[TM] MgYRh [Pnma] (remark: doubtful: it includes the strain energy of another functional's geometry): ΔHf = -0.56 eV atom⁻¹
[DFT (r2SCAN)] Fe₃Pt₂ [I4/mmm], (001) surface, 9.2 Å film: mean NN distance = 2.657 Å, slab thickness between the outermost nuclei = 7.258 Å, min. internuclear distance = 2.649 Å
[DFT (PBEsol)] Cr₈Ru₅, film with its surfaces parallel to the (101̄1) planes, about 8 Å thick, with Ta for the outermost Cr: mean NN distance = 2.380 Å, vertical height h between the lowest and highest atoms = 7.641 Å, minimum distance d_min from a substitution site to any atom in the rest of the slab = 2.552 Å
[DFT (r2SCAN)] Ba₂CaRuO₆ [Fm3̄m], substitutional cadmium on the calcium site (Cd_Ca), 1 in 4 (remark: not the ground state): mean density of states in a window of roughly ±0.4 eV centred on EF = 0.340 states/eV per atom, spin polarization around the Fermi energy = 97.45 %, net spin magnetisation per cell = 8 μ_B, largest local magnetic moment (spin contribution) = 1.220 μ_B
[DFT (r2SCAN)] Pt₂Al₃ [P3̄m1], substitutional bismuth on the platinum site (Bi_Pt), 1 in 12: ΔE_sub = 5.59 eV
[MEAM (force field)] Mn₃FeCo₄ [Pmm2]: compression modulus = 178 GPa
[DFT (PBEsol)] Cs₂I₃Br [Cm]: average electron effective mass = 0.58 m_e
[rVV10] CdSn₂O₂Br₂ [C2/m], free-standing 2D crystal, 3 layers: cleaving energy = 0.38 J/m^2
[DFT (r2SCAN)] LaPtGe₃ [I4mm], (100) surface, 9.0 Å film: work function = 3.87 eV
[DFT (PBEsol)] LaTaN2O [Pbcm], (010) surface, 8.4 Å film: ionization potential = 5.22 eV
[DFT (PBEsol)] CaTiGeO₅ [C2/c], substitutional phosphorus on the oxygen site (P_O) (next to 1 Ge), 1 in 20: net spin magnetisation per cell = 1 μ_B, largest local magnetic moment (spin contribution) = 0.314 μ_B
[MS-PBEl] In3Ga3S2Te4 [Cm], Se substituting for S (site 1 of 2), 1 in 6 (remark: doubtful: it includes the strain energy of another functional's geometry): ΔE_sub = -0.09 eV
[PBEsol+SOC] PuSb [Fm-3m]: mean density of states in a window of roughly ±0.2 eV centred on EF = 3.462 states/eV per atom, largest local magnetic moment (spin contribution) = 4.618 μ_B, maximum on-site orbital magnetic moment (absolute value) = 2.995 μ_B; vs lab value: ordered moment 0.63 μB (for Pu)
[HISS] RuAl₆Si₂ [P6̄2m]: calculated electronic band gap = 0.00 eV
[DFT (PBEsol)] MgHgTe₂ [Pmn2₁], (100) surface, 4.6 Å film: electron affinity = 3.50 eV
[Stillinger-Weber (force field)] Cd₆SSe₄Te [C2] (remark: without LO-TO splitting): highest-frequency Γ mode without LO–TO splitting = 342 cm-1